DFT results

Compound  Symmetry  System  Theory  Remark  Result
amorphous In-Ga-Zn oxide (In:Ga:Zn = 1:1:2)  -  O atom (bonded to 1 In and 3 Zn at 1.91 to 2.19 Å), defect-free, quenched sample 8  HSE06 on r²SCAN geometries  such values missed their lab check; a learned potential made the glass  ¹⁷O quadrupolar coupling constant C_Q 1.24 MHz
carbon (C)  Fd-3m  ruthenium on a lattice site (Ru_{C}), charge -1, spin 1/2, about C3v symmetry, nucleus: C with 4 C at 1.52 to 1.55 Å, 4.03 Å from the atom with the most spin, mean of 3 alike  PBEsol on HSE06 geometries  -  A_iso(¹³C) 18.0 MHz; ¹³C anisotropic hyperfine parameter b (A∥ = a + 2b) 1.02 MHz; N↑ − N↓ in the atom's Voronoi cell 0.010 electrons
Zr(CH3O)(MeCp)2 adsorbed on Al-terminated D023-ZrAl3(110)  -  -  RPBE//rev-vdW-DF2  the same calculation in rev-vdW-DF2 missed its lab check; some starts fell apart, so it may be short-lived  ΔE_form (ref. Zr(s), CH4(g), H2O(g), H2(g)) 12.51 eV
a-InGaZnO4 (cooling rate 270 K/ps)  -  Ga atom (bonded to 5 O; 3.75 Å from the defect) at an O vacancy with one H 2.3 Å away (charge -1; as H on metal; the missing O was bonded to 2 In and 2 Zn; the metals nearest to the vacant site are Zn at 1.6 Å, In at 1.8 Å, Zn at 1.9 Å, In at 2.3 Å and Ga at 3.4 Å)  HSE06 on r²SCAN geometries  such values missed their lab check; a learned potential made the glass; it may ionize in a larger cell; metals trap two of the electrons, and in HSE06 such forms are almost never as stable as charge +1  ⁷¹Ga quadrupolar coupling constant C_Q -15.7 MHz
tetragonal rutile tin dioxide  -  chromium on the tin site (Cr_{Sn}), lowest-energy structure taken separately for each charge  HSE06  the spin is unsure; the supercell may bias an open shell's anisotropy; not checked against measurements  lowest diagonal component of the elastic dipole tensor in its principal axes, for charge state +1 and a Fermi level at the valence band edge (positive if it swells the crystal) -15.3 eV; elastic dipole P_mid (intermediate eigenvalue, positive for outward expansion of the crystal), charge +1, EF = VBM -13.6 eV; largest principal elastic dipole component, q = +1, Fermi level referenced to and set at the VBM (positive sign for lattice dilation) -10.0 eV
beta-ZrF4 (-111)  -  ligand transfer F* + BBr3 → Br* + BFBr2, which hands Br to a top Zr atom (originally bonded to 6 F), 1.80 nm² surface cell  HSE06-D3(BJ)//r²SCAN+rVV10  r2SCAN+rVV10 missed its lab check on barriers  reaction barrier with respect to the adsorbed reactant 0.54 eV; ΔETS (relative to the separated reactants) -0.09 eV; barrier for the reverse step, starting from the adsorbed products 0.88 eV; overall activation energy with desorption included, taken as the largest climb from any state to a later one 0.54 eV
amorphous InGaZnO_x (In/Ga/Zn molar ratio 2/3/1)  -  H atom (neighbours In at 1.82 Å (which has 4 O), Ga at 1.85 Å (4 O); nearest O at 2.43 and 2.45 Å) at interstitial H (charge -1; as H on metal; nearest metals In at 1.8 Å, Ga at 1.9 Å, In at 2.5 Å, Zn at 2.6 Å and In at 3.2 Å)  r2SCAN  such values missed their lab check, which had only other elements; a learned potential made the glass; usually not the lowest form at this charge  C_Q(²H) 0.056 MHz; quadrupolar asymmetry parameter ηQ 0.45
zircon-type hafnium silicate  -  antimony on the hafnium site (Sb_{Hf}), charge -2, spin 1/2, about D2d symmetry, nucleus: Si with 4 O at 1.61 to 1.65 Å, 3.03 Å from the atom with the most spin, mean of 2 alike  r²SCAN on HSE06 geometries  this charge is never the stable one  N↑ − N↓ in the atom's Voronoi cell 0.011 electrons
HfO2 (polar orthorhombic, Pca2_1) with Ca on 3.12% of cation sites and O-site vacancies of which 1.56% of O sites are compensating and 1.56% uncompensated  -  fully relaxed, single Hf31CaO62 SQS  r2SCAN  not checked against measurements  bulk modulus (Voigt–Reuss–Hill average) 213 GPa; G_VRH 108 GPa
wurtzite ZnO  P63mc  Ag on Zn's site next to N on O's site, charge 0, spin 1, about C1 symmetry, nucleus: O with 3 Zn at 1.95 to 1.96 Å and 1 Ag at 2.15 Å, 3.57 Å from the atom with the most spin  HSE06  the ground state is unsure  Fermi contact hyperfine coupling a_iso of ¹⁷O -11.0 MHz; ¹⁷O dipolar hyperfine coupling T (A∥ = a_iso + 2T) -7.90 MHz; CQ(¹⁷O) -0.96 MHz; electric field gradient asymmetry parameter 0.11; N↑ − N↓ in the atom's Voronoi cell 0.113 electrons; net s-electron spin within the atom's projector augmented-wave sphere 0.004 electrons
amorphous InGaZnO_x (In/Ga/Zn molar ratio 3/1/1)  -  In atom (bonded to 6 O; 2.66 Å from the defect) at interstitial H (charge +1; as a hydroxyl; nearest metals In at 2.5 Å, Ga at 2.6 Å, In at 2.7 Å, In at 2.7 Å and In at 2.7 Å)  HSE06 on r²SCAN geometries  such values missed their lab check, which had only other elements; a learned potential made the glass  quadrupole coupling constant C_Q of ¹¹⁵In 164 MHz
Mo(110) (clean surface)  -  N atom (bonded to 2 C and Si, and to Mo of the surface) of intact adsorbed SiH2(NMe2)2, surface coverage 0.89 nm⁻²  r²SCAN on r²SCAN+rVV10 geometries  -  Bader atomic charge q(N) in the electronic ground state -1.46 e; atoms-in-molecules (AIM) charge on N with the core vacancy present and its charge counted -1.31 e; extra electrons in the adsorbate's Bader volumes with the core hole relative to the ground state (overestimate of charge transfer) 0.58